DFT results

PBE0-D3(BJ) gives gaseous MoHF3 a relative energy of the broken-symmetry singlet (triplet = 0) of 39.9 kJ/mol.
ωB97M-V//PBE0-D3(BJ) gives gaseous NiHBr (remark: the program warned about an electronic state) a relative energy of the broken-symmetry singlet (triplet = 0) of 48.7 kJ/mol.
ωB97M(2)//PBE0-D3(BJ) predicts that gaseous RhF3 has a relative energy of the broken-symmetry singlet (triplet = 0) of 35.2 kJ/mol.
r2SCAN-D4//PBE0-D3(BJ) predicts that gaseous Fe(allyl)2 has a relative energy of the broken-symmetry singlet (triplet = 0) of 48.4 kJ/mol.
PBE0-D3(BJ) predicts that gaseous MoCl4 has a relative energy of the broken-symmetry singlet (triplet = 0) of 34.4 kJ/mol.
r2SCAN-D4//PBE0-D3(BJ) predicts that gaseous [Mo(OEt)5]2 (remark: a ground state's spin is unsure) has a relative energy of the broken-symmetry singlet (triplet = 0) of -1.1 kJ/mol.
ωB97M-V//PBE0-D3(BJ) predicts that gaseous MoCl4(PMe3)2 has a relative energy of the broken-symmetry singlet (triplet = 0) of 39.9 kJ/mol.
r2SCAN-D4//PBE0-D3(BJ) gives gaseous MoHCl3(PMe3)2 a relative energy of the broken-symmetry singlet (triplet = 0) of 27.7 kJ/mol.